Calculated properties

a Mo5Si3/Si(111) Schottky contact, with Ga segregation was studied in r²SCAN with HSE06 band edges (remark: this method failed its lab check), where its electron barrier height equals 0.61 eV and its hole barrier height equals 0.51 eV.
Fm-3m TmN(100) on I-42m Ag2BaGeS4(001) was studied in r²SCAN+rVV10 with HSE06 band edges (remark: 4f levels left out), where its valence band lineup (TmN measured from Ag2BaGeS4) equals 0.53 eV and its conduction band lineup (TmN measured from Ag2BaGeS4) equals -0.17 eV.
PtSb(10-10) on InS(100) was studied in r²SCAN+rVV10 with HSE06 band edges (remark: this method failed a lab check: a barrier's change between two metals on one substrate), where its electron barrier height equals 0.03 eV and its hole barrier height equals 1.86 eV.
a HfMo2/6H-SiC(0001) Schottky contact was studied in r2SCAN, where its interfacial energy σ equals 0.58 J/m2.
Within r²SCAN with hybrid band edges, amorphous Dy0.6Hf0.4O1.46N0.16 on a GaN substrate (remark: a learned potential made the glass; this method failed a lab check: barrier for electrons; 4f levels left out) is found to have an electron tunneling barrier of 1.335 eV.
the PbS(100)/Rb2S5(001) heterojunction was studied in r²SCAN+rVV10 with HSE06 band edges, where its valence band lineup (PbS measured from Rb2S5) equals 1.12 eV.
Within r2SCAN, a PdCu3/β-Ga2O3(001) Schottky contact is found to have an interfacial energy σ of 1.73 J/m2.
monoclinic HfZrO4(001) [ferroelectric hafnia (100)] with a Mo2GaC(0001) overlayer was studied in r²SCAN+rVV10, where its minimum distance across the interface d_min equals 1.98 Å and its interface dipole potential step ΔV equals 0.23 eV.